zinc-blende ZnS, V_Zn^{0}, 32-atom cell, Zn-rich | DFT (PBEsol) | E_f 4.08 eV
tetragonal LaAuAl3 (I4mm, No. 107), In_Al (4-fold site), 1 in 15 | revPBE | density of electronic states g(E) within roughly 0.4 eV on either side of the Fermi level 0.295 states/eV per atom
monoclinic Cd4ZnSe4Te (Cm, No. 8), V_Se^{0} (site 3 of 4), 30-atom cell, from the pure elements | DFT (LDA) (remark: doubtful: it includes the strain energy of another functional's geometry) | E_f 3.38 eV
BaPI (Cc), (010) surface, 12.7 Å film | DFT (r2SCAN) (remark: doubtful: the cells may differ in a second way, such as a distortion that only some of them made, so their differences needn't come from the stated change) | γ_surf -0.31 J/m^2
trigonal InGa4AlSb6 (P3m1, No. 156), Al_Ga^{0} (site 3 of 4), 36-atom cell, from the pure elements | MACE-MPA-0 (machine-learned potential) | E_f -0.02 eV
defect chalcopyrite HgGa2Se4 (I-4), neutral Se-on-Ga antisite (site 2 of 2), 35-atom cell, from the pure elements | DFT (r2SCAN) | E_f 3.60 eV
Cr4SO3Br4, sheet | rev-vdW-DF2 (remark: doubtful) | VBM depth below vacuum 5.73 eV
rhombohedral In4NP2As (R3m, No. 160) | DFT (PBE) | G_VRH 26.13 GPa | Hill Young's modulus E_H 68.78 GPa | C11 96.78 GPa | C12 44.25 GPa | C13 39.49 GPa | C33 122.3 GPa
monoclinic BiSb3Se3Te3 (Cm, No. 8), free-standing 2D crystal, 2 layers | r2SCAN+D3(BJ) | cleavage energy E_cl 0.33 J/m^2
ferrite (Fe), (001)-oriented surface, 9.9 Å film | DFT (PBEsol) | net magnetic moment μ 2.49 Bohr magnetons per atom
FeB-type HfSi, (010)-oriented surface, 5.6 Å film | DFT (PBE) | γ_surf 1.84 J/m^2
TiW3 (Cmmm), (010) surface, 4.5 Å film | DFT (PBE) | workfunction 4.65 eV
α2-Ti3Al, (0001)-oriented surface, 4.6 Å film | DFT (PBE) (remark: doubtful: it includes the strain energy of another functional's geometry) | γ_surf 1.94 J/m^2
rhombohedral TiNbC2 (R-3m, No. 166), N_C, 1 in 14 | r2SCAN+rVV10 | density of electronic states g(E) within roughly 0.4 eV on either side of the Fermi level 0.314 states/eV per atom
tetragonal WSe3 (P4/ncc, No. 130) | PBE+D3(BJ) | a 6.202 Å | cell parameter along the c axis 11.61 Å | theoretical density 6.257 g/cc | average nearest-neighbor distance 2.355 Å | average nearest-neighbor distance around W (CN = 5) 2.417 Å
monoclinic TaWS3Se (C2/m, No. 12), free-standing 2D crystal, 1 layer | rev-vdW-DF2 | computed electronic band gap 0.00 eV